Computed values

crystal & symmetry & theory & result \\
\hline
Tl$_3$VCl$_7$ & No. 8 & r2SCAN+U+rVV10 & magnetisation 0.038 T \\
schreibersite (Fe$_2$NiP) & - & DFT-r2SCAN & magnetisation 1.26 T; spin polarisation at Fermi level -48 % \\
NiFe(BO$_3$)$_2$ & No. 148 & r2SCAN+U & magnetisation 0.80 T; spin polarisation at Fermi level 100 % \\
LiRaVF$_6$ & No. 5 & r2SCAN+U & magnetisation 0.17 T \\
NaCd$_2$PuO$_6$ & No. 146 & DFT-r2SCAN & magnetisation 0.085 T \\
Cl8 Cs1 Np1 Zn2 & R-3 & r2SCAN+rVV10 & magnetisation 0.14 T \\
HfVFe$_4$ & No. 216 & DFT-r2SCAN & magnetisation 0.91 T; spin polarisation at Fermi level -38 % \\
HfVMn & No. 74 & DFT-r2SCAN & magnetisation 0.067 T; spin polarisation at Fermi level 28 % \\